Simulation summary

r²SCAN ΔSCF on r²SCAN+rVV10 geometries run on silylated SiO2 (α-cristobalite, (101) face) with 2.4 –OSi(CH₃)₃ and 2.4 residual OH per nm², C atom (in C3H6O; bonded to O and 2 C, and to C of the surface) of reacted acetone (turned into C4H9O (with CH3 from the slab, on Si)), 0.61 nm⁻² coverage (remark: not checked against measurements; one of several forms of this termination; other products may be lower) finished: core-level C 1s binding-energy shift (relative to C bonded to O and 2 C in gaseous acetone) = -2.49 eV, initial-state part of the C 1s shift (relative to C bonded to O and 2 C in gaseous acetone) = -0.99 eV, final-state (screening) part of the C 1s shift (relative to C bonded to O and 2 C in gaseous acetone) = -1.50 eV